With r²SCAN+rVV10 shifted to the HSE06 gap, we obtain for Fr2NaNdBr6 [Fm-3m, no. 225] (remark: 4f levels left out) a RI (long-wavelength limit) of 1.78, an optical dielectric constant of 3.16, a real part of the complex refractive index at 589 nm of 1.81, an Abbe coefficient of 31, a threshold energy for direct absorption of 1 per micrometer of 5.45 eV and a calculated offset of the absorption onset above the band gap of 0.14 eV.